When Cu migration by the interstitial mechanism in RhSi [Pnma] (axes b < a < c) is calculated with r²SCAN, the q_Bader(Cu) at the transition state is -0.08 e, the m_Cu at the TS is 0 μ_B, the defect relaxation volume in the saddle-point configuration is 14.2 Å^3, the minimum Cu-Si distance at the transition state is 2.19 Å and the minimum Cu-Rh distance at the transition state is 2.41 Å.
When a surface Cu atom (bonded to 9 Cu, and to Ga of the adsorbate; level with the adsorbate-free surface's top heavy atom; one of 3 alike) beside reacted GaBr3 (split into BrGa (on Cu) and 2 × Br (on Cu)) on clean Cu(111) (areal coverage of 1.14 per square nanometer) is calculated with r²SCAN on r²SCAN+rVV10 geometries (remark: other products may be lower), the net Bader charge of the copper atom in the ground state is -0.09 e, the Cu Bader charge (core-hole state, incl. hole charge) is 0.41 e and the difference between the highest and lowest initial-state Cu 2p3/2 shifts of like atoms is 0.12 eV.
When a surface Cu atom (bonded to O, and to C of the adsorbate; 0.5 Å below the adsorbate-free surface's top heavy atom) beside intact adsorbed hexafluoroacetylacetone (enol) on clean Cu₂O(111) (areal coverage of 0.81 per square nanometer) is calculated with r²SCAN on r²SCAN+rVV10 geometries (remark: another termination may be more stable; the surface is metastable, as it has a lower form; includes a rearrangement of the slab; at best metastable, as a reacted form is lower), the net Bader charge of the copper atom in the ground state is 0.46 e and the Cu Bader charge (core-hole state, incl. hole charge) is 1.01 e.
We ran r²SCAN on vacancy-mediated migration of Cu in Pd₂Si (palladium silicide) [P6̄2m] (replacing palladium, with a palladium-site vacancy as its partner) and found that its q_Bader(Cu) at the transition state is 0.08 e, its m_Cu at the TS is 0 μ_B, its defect relaxation volume in the saddle-point configuration is -3.8 Å^3, its minimum Cu-Si distance at the transition state is 2.41 Å and its minimum Cu-Pd distance at the transition state is 2.69 Å.
We ran r²SCAN on Cu₃Au [Pm3̄m] (ordered fcc (L1₂)) and found that its Bader charge of Cu on the site beside 4 Au and 8 Cu is 0.19 e and its Bader charge of Au on the site beside 12 Cu is -0.56 e.
We ran r²SCAN on Sc on Hf's site next to interstitial Cu in monoclinic HfO2 [P21/c] (charge 0, atom: Cu with 5 O at 2.00 to 2.25 Å, 1 Sc at 2.44 Å and 2 Hf at 2.65 to 2.82 Å, part of the defect) and found that its net Bader charge on Cu in the ground state is 0.67 e.